the aqueous cleavage of the Si-Br bond of Si(SiH3)3-Br (a cluster model of silicon after a halogen's etch) by HO2⁻ (keeping its O-O bond) (plus 3 explicit H2O, etchant conc. 1 M, proceeding associatively) was studied in ωB97M-V/SMD//B3LYP-D4 (remark: this method missed its lab check; no saddle was found, so a constrained structure stands in for it), where its electronic energy of the Si–O bond-forming first transition state with respect to the separated reactants equals -29.5 kJ/mol and its electronic energy of TS2 (Si-Br bond cleavage) relative to the separated reactants equals -131.7 kJ/mol.